Simulation summary

Formula & Symmetry & System & Theory & Remark & Result \\
\hline
Li2CdGe & Fm-3m, #225 & - & PET-MAD-S 1.6 (machine-learned potential) & - & energy of formation -0.26 eV per atom \\
VSnO2 & R-3m, #166 & In substituting for Sn (In_{Sn}), 1-in-7 replacement & r2SCAN meta-GGA & doubtful: the run may have ended in a false, metastable or unconverged electronic or spin state & density of states within about 0.4 eV of the Fermi level 0.377 states/eV per atom; spin polarisation near the Fermi level 76.13 %; net spin moment of the cell 13.69 μB; largest spin moment on one atom 1.640 μB \\
akimotoite (MgSiO3) & R-3 & Ru substituting for Si, 1 in 14 & r2SCAN+D3(BJ) & - & net spin moment of the cell 2 μB; largest spin moment on one atom 1.281 μB \\
Pb6S2SeTe3 & C2/m & - & DFT-LDA & doubtful & hole mass (harmonic mean over directions) 0.117 m_e \\
Ta2Ti2Cu3 & P3m1, #156 & - & WC & - & density of states within about 0.4 eV of the Fermi level 1.059 states/eV per atom \\
Sc4BiSe3 & I4/mmm & - & DFT-LDA & - & density of states within about 0.4 eV of the Fermi level 0.616 states/eV per atom \\
Ta2W2C3Si (010) & C2/m, #12 & 7.7 Å slab & HSE12s & - & work function 4.38 eV \\
Sr4PtAg & P4/mmm & Cd substituting for Ag, 1 in 4 & r2SCAN meta-GGA & - & lattice constant a 5.354 Å; lattice constant c 7.673 Å; mean distance from the doped site to its 8 nearest neighbours 3.393 Å; change in volume per atom 1.125 % \\
Sc6Sb2P & P-62m, #189 & In substituting for Sb (InSb), 8.33% In substitution & r2SCAN meta-GGA & - & lattice constant a 7.598 Å; lattice constant c 3.889 Å; mean distance from the doped site to its 9 nearest neighbours 3.039 Å; change in volume per atom 0.177 % \\
RuRhPt6 & P4/mmm, #123 & neutral Rh vacancy defect (VRh), simulation box of 32 atoms & r2SCAN meta-GGA & - & density of states within about 0.4 eV of the Fermi level 1.432 states/eV per atom \\
RbLi2SbBr6 & R-3, #148 & - & HISS & - & calculated widest gap near the Fermi level 3.994 eV; calculated gap between filled and empty levels 3.994 eV \\
Rb2Se5 (010) & C2/m, #12 & 21.2 Å slab & HSE06 hybrid DFT & - & electron affinity 3.09 eV \\
Ca2MgO3 & P-3m1 & - & DFT (PBEsol) & - & calculated widest gap near the Fermi level 3.952 eV; calculated gap between filled and empty levels 3.952 eV \\
USbBi & P4/nmm, #129 & Ge substituting for Sb (GeSb), 1-in-8 replacement & DFT (PBEsol) & - & lattice constant a 4.342 Å; lattice constant c 8.568 Å; mean distance from the doped site to its 5 nearest neighbours 3.064 Å; change in volume per atom -1.282 % \\
La4Ce2CoSn2 & Amm2, #38 & - & mBEEF & doubtful: it includes the strain energy of another functional's geometry & energy of mixing from La6CoSn2 and Ce6CoSn2 in the P-62m structure 8.907 meV/atom \\
Ba3ZrTi2O9 & Amm2 & neutral O vacancy (next to 2 Ti), 30-atom cell, from the pure elements & DFT (PBEsol) & - & defect formation energy 5.88 eV \\
CdHgSTe & P3m1, #156 & - & r2SCAN meta-GGA & - & lattice constant a 4.415 Å; lattice constant c 21.68 Å \\
Ti2HfCN2 & P-3m1, #164 & - & HSE06 hybrid DFT & - & density of states within about 0.4 eV of the Fermi level 0.265 states/eV per atom \\
V3Cr3Mn2 & Pmmm, #47 & neutral vanadium vacancy defect (Va_{V}) (site 2 of 3), simulation box of 32 atoms & HSEsol & - & density of states within about 0.4 eV of the Fermi level 0.529 states/eV per atom \\
Ga7AlN5As3 & P1, #1 & C substituting for N (CN) (site 3 of 5), 1-in-10 replacement & DFT (PBEsol) & doubtful: it relaxed to a cell whose proportions differ from the given one's by over 8% & substitution energy 1.08 eV \\
YScVAsO8 & I-4m2, #119 & - & DFT (PBEsol) & - & bulk modulus 143 GPa \\
Ti4Mo3 & - & (10-11)-oriented film, approx. thickness: 11 Å, orientation: {433} (parent cubic basis) & BEEF-vdW & - & work function 3.41 eV \\
ZnAl2SeTe3 & P1, #1 & - & HSE06 hybrid DFT & - & calculated widest gap near the Fermi level 2.455 eV; calculated gap between filled and empty levels 2.455 eV \\
copper(II) titanate (CuTiO3) & P-1, #2 & N substituting for O (NO) (site 3 of 3), 1-in-18 replacement & HSE06 hybrid DFT & - & calculated gap between filled and empty levels 1.725 eV; net spin moment of the cell 1 μB; largest spin moment on one atom 0.755 μB \\
Y2RuFe3 & P63/mmc & - & r2SCAN meta-GGA & doubtful & lowest optical phonon at the zone centre (negative if imaginary) 82.32 cm⁻¹ \\
In5N3P2 & Cm, #8 & Hg substituting for In (HgIn) (site 3 of 5), 1-in-15 replacement & r2SCAN meta-GGA & - & lattice constant a 6.476 Å; lattice constant b 3.739 Å; lattice constant c 15.95 Å; mean distance from the doped site to its 4 nearest neighbours 2.474 Å; change in volume per atom -0.733 % \\
CuCd2GaTe2S2 & C2, #5 & - & PET-OMat-S (machine-learned potential) & - & transverse speed of sound in a polycrystal 1.921 km/s; elastic Debye temperature 214.0 K \\
In2AlAs3 (100) & C2, #5 & 6.3 Å slab & r2SCAN meta-GGA & - & ionization potential 5.29 eV \\
Sc4GaAl3N8 & Cm, #8 & neutral H interstitial defect (H_{i}), 32-atom cell, μ_i = μ_i(pure element) & DFT (PBEsol) & - & defect formation energy 1.56 eV \\
Dion–Jacobson CsBiNb2O7 & - & neutral Nb vacancy defect (VNb), simulation box of 44 atoms & HSE06 hybrid DFT & doubtful: the cell isn't fully relaxed & net spin moment of the cell 3 μB; largest spin moment on one atom 0.670 μB \\
MgPd5 & R32, #155 & - & r2SCAN-L & - & density of states within about 0.4 eV of the Fermi level 1.267 states/eV per atom \\
IrRhIn2 (110) & Fm-3m, #225 & 6.8 Å slab & r2SCAN meta-GGA & - & work function 4.74 eV \\